Compound  System  Method  Remark  Result
aqueous [VO2(C2H3O2)(OH)]⁻  tetrahedral, singlet, ligand bound by 1 carboxyl O; ligand, in any protonation state: acetate  B3LYP-D4/C-PCM with 12 explicit outer waters  -  mean bond length from V to the ligand's carboxyl O 1.906 Å; mean bond length from V to oxo 1.629 Å; mean bond length from V to hydroxide 1.775 Å; number of hydrogen bonds donated to the outer waters 1; number of hydrogen bonds accepted from the outer waters 7
aqueous [VO(C3H2O4)(OH)(H2O)2]  octahedral, singlet, ligand bound by 2 carboxyl O; ligand, in any protonation state: malonate  B3LYP-D4/C-PCM with 12 explicit outer waters  -  mean bond length from V to the ligand's carboxyl O 1.946 Å; mean bond length from V to oxo 1.570 Å; mean bond length from V to hydroxide 1.773 Å; mean bond length from V to water 2.170 Å; number of hydrogen bonds donated to the outer waters 5; number of hydrogen bonds accepted from the outer waters 6
aqueous [VO(C2HO4)(OH)(H2O)2]⁺  octahedral, singlet, ligand bound by 2 carboxyl O, protonated at carboxyl O; ligand, in any protonation state: oxalate  B3LYP-D4/C-PCM with 12 explicit outer waters  a species often fell apart among outer waters  mean bond length from V to the ligand's carboxyl O 2.018 Å; mean bond length from V to oxo 1.587 Å; mean bond length from V to hydroxide 1.719 Å; mean bond length from V to water 2.123 Å; number of hydrogen bonds donated to the outer waters 6; number of hydrogen bonds accepted from the outer waters 4